Computed values

Q: What does r2SCAN+rVV10 give for BaAu6Bi2 (Immm)?
A: The magnitude of the Bi quadrupole coupling constant is 429 MHz and the highest-frequency Bi NQR line is 70.0 MHz.

Task: estimate the DFT (r2SCAN) result for CaZnF4 (Cmc21).
Answer: magnitude of the Zn quadrupole coupling constant 5.80 MHz and highest-frequency Zn NQR line 1.72 MHz

Task: estimate the DFT (r2SCAN) result for La2Pt2Ga (Cmmm).
Answer: magnitude of the Ga quadrupole coupling constant 38.2 MHz and highest-frequency Ga NQR line 19.3 MHz

Q: What does DFT (r2SCAN) give for Zr3Ni4Ge2Si2 (Immm)?
A: The magnitude of the Ge quadrupole coupling constant is 36.0 MHz, the highest-frequency Ge NQR line is 5.98 MHz, the V_zz(Si) is -1.87 ×10²¹ V/m² and the EFG asymmetry (Si) is 0.57.

Q: What does DFT (r2SCAN) give for BaAu4In (C2/m)?
A: The magnitude of the In quadrupole coupling constant is 99.2 MHz and the highest-frequency In NQR line is 15.9 MHz.

Task: estimate the DFT (r2SCAN) result for CaTh(PO4)2 (P-1).
Answer: magnitude of the Th quadrupole coupling constant 1691 MHz and highest-frequency Th NQR line 462 MHz

Task: estimate the r2SCAN+rVV10 result for LaAu2Bi (P63/mmc).
Answer: magnitude of the Bi quadrupole coupling constant 546 MHz and highest-frequency Bi NQR line 91.1 MHz

Q: What does DFT (r2SCAN) give for LaHf2Zn9 (R-3m)?
A: The magnitude of the Hf quadrupole coupling constant is 518 MHz and the highest-frequency Hf NQR line is 111 MHz.

Q: What does DFT (r2SCAN) give for BaMg2Au2Ga2 (R-3m)?
A: The magnitude of the Mg quadrupole coupling constant is 1.54 MHz, the highest-frequency Mg NQR line is 0.462 MHz, the V_zz(Ga) is 9.19 ×10²¹ V/m², the EFG asymmetry (Ga) is 0.00, the magnitude of the Ga quadrupole coupling constant is 38.0 MHz and the highest-frequency Ga NQR line is 19.0 MHz.

Q: What does DFT (r2SCAN) give for MgPaSbO6 (P-31c)?
A: The magnitude of the O quadrupole coupling constant is 4.86 MHz and the highest-frequency O NQR line is 1.41 MHz.

Task: estimate the DFT (r2SCAN) result for K2Li2SrF7 (C2/m).
Answer: magnitude of the Li quadrupole coupling constant 0.071 MHz, highest-frequency Li NQR line 0.036 MHz, V_zz(Sr) -4.52 ×10²¹ V/m², EFG asymmetry (Sr) 0.54, magnitude of the Sr quadrupole coupling constant 33.4 MHz and highest-frequency Sr NQR line 5.42 MHz

Q: What does r2SCAN+rVV10 give for Ba2CaPo3 (P-3m1)?
A: The magnitude of the Ca quadrupole coupling constant is 0.440 MHz and the highest-frequency Ca NQR line is 0.094 MHz.

Q: What does r2SCAN+rVV10 give for CsK2Hg2Br7 (I4/mmm)?
A: The magnitude of the K quadrupole coupling constant is 0.999 MHz and the highest-frequency K NQR line is 0.499 MHz.

Task: estimate the DFT (r2SCAN) result for Pb(SCN)Cl (Pnma).
Answer: magnitude of the N quadrupole coupling constant 2.14 MHz, highest-frequency N NQR line 1.61 MHz, V_zz(S) 20.4 ×10²¹ V/m², EFG asymmetry (S) 0.12, magnitude of the S quadrupole coupling constant 34.2 MHz and highest-frequency S NQR line 17.1 MHz

Task: estimate the DFT (r2SCAN) result for Mg2AsPO7 (Cm).
Answer: magnitude of the As quadrupole coupling constant 145 MHz, highest-frequency As NQR line 72.7 MHz, V_zz(P) 5.43 ×10²¹ V/m² and EFG asymmetry (P) 0.10

Task: estimate the r2SCAN+rVV10 result for Ba2CuAu3Sb4 (P-4m2).
Answer: magnitude of the Cu quadrupole coupling constant 3.71 MHz and highest-frequency Cu NQR line 1.85 MHz

Q: What does DFT (r2SCAN) give for Sr2CoIn3 (P63/mmc)?
A: The magnitude of the Co quadrupole coupling constant is 19.9 MHz, the highest-frequency Co NQR line is 4.26 MHz, the V_zz(In) is -8.41 ×10²¹ V/m², the EFG asymmetry (In) is 0.69, the magnitude of the In quadrupole coupling constant is 157 MHz and the highest-frequency In NQR line is 25.1 MHz.

Q: What does r2SCAN+rVV10 give for C3H10BF4N (P21/m)?
A: The magnitude of the N quadrupole coupling constant is 0.986 MHz and the highest-frequency N NQR line is 0.756 MHz.

Task: estimate the r2SCAN+rVV10 result for KLiSrI4 (P21/m).
Answer: magnitude of the Li quadrupole coupling constant 0.028 MHz, highest-frequency Li NQR line 0.015 MHz, V_zz(Sr) 4.03 ×10²¹ V/m², EFG asymmetry (Sr) 0.60, magnitude of the Sr quadrupole coupling constant 29.7 MHz and highest-frequency Sr NQR line 4.80 MHz

Task: estimate the r2SCAN+rVV10 result for LaPtSb (P3m1).
Answer: magnitude of the Sb quadrupole coupling constant 181 MHz and highest-frequency Sb NQR line 54.4 MHz

Task: estimate the DFT (r2SCAN) result for K2VTe3O12 (R-3m).
Answer: magnitude of the V quadrupole coupling constant 12.4 MHz, highest-frequency V NQR line 2.65 MHz, V_zz(Te) -17.5 ×10²¹ V/m² and EFG asymmetry (Te) 0.21

Q: What does r2SCAN+rVV10 give for TaNbS4 (Pm)?
A: The magnitude of the Nb quadrupole coupling constant is 57.7 MHz and the highest-frequency Nb NQR line is 9.59 MHz.

Task: estimate the DFT (r2SCAN) result for SrGeIrO6 (P-31c).
Answer: magnitude of the Ge quadrupole coupling constant 7.44 MHz, highest-frequency Ge NQR line 1.24 MHz, V_zz(O) 6.99 ×10²¹ V/m², EFG asymmetry (O) 0.53, magnitude of the O quadrupole coupling constant 4.33 MHz and highest-frequency O NQR line 1.24 MHz

Q: What does DFT (r2SCAN) give for Sr2Pd2Al (Fdd2)?
A: The magnitude of the Al quadrupole coupling constant is 6.70 MHz and the highest-frequency Al NQR line is 1.92 MHz.